Simulation summary

| crystal | space group | system | method | result |
|---|---|---|---|---|
| La7In3N2 | Cmmm | - | HSE06 | calculated energy band gap 0.00 eV |
| Cu4Au5 | I4/mmm | (100) surface | r2SCAN | surface formation energy 1.20 J m-2 |